Calculations on a Cl atom (bonded to Si, and to Hf of the surface; one of 2 alike) of intact adsorbed SiMeCl3 on a-HfO2 (6.7 OH/nm²) (adsorbate coverage of 0.84 per nm²) with r2SCAN ΔSCF on r2SCAN+rVV10 geometries (remark: its lab check passed, but had no case like this; one small patch, and a learned potential made the glass; at best metastable, as a reacted form is lower; a bond of the surface opens) yield a BE(Cl 2p3/2) relative to E_vac of the surface prior to adsorption (single-line experimental calibration) of 203.38 eV.
With r2SCAN+rVV10 on rescaled r2SCAN geometries, we obtain for carbon trapped by the molybdenum vacancy in MoP (space group P-6m2) (C coordinated by 3 P and 1 Mo) (remark: not checked against measurements) an interstitial C–vacancy binding energy without zero-point correction (positive = attractive) of 1.79 eV and a zero-point-corrected vacancy binding energy E_bind of interstitial C (ZPE from r2SCAN, positive when binding is favorable) of 1.76 eV.
With HSE06 on r2SCAN geometries, we obtain for an In atom (bonded to 6 O at 2.07 to 2.31 Å) in In-Ga-Zn oxide (amorphous, 5:1:6 metal atomic ratio) (sample 6, generated by quenching, no defect introduced) (remark: such values missed their lab check, which had only other elements; a learned potential made the glass) a ¹¹⁵In quadrupolar coupling constant C_Q of -213 MHz.
Calculations on a Li(Mg)-N(O) pair in B1 MgO (charge state +3, Cs symmetry) with RPBE at r2SCAN's lattice yield an average N–O bond length over 2 bonds to the defect N of 1.397 angstrom and an average Li–O bond length over 3 bonds to the defect Li of 1.844 angstrom.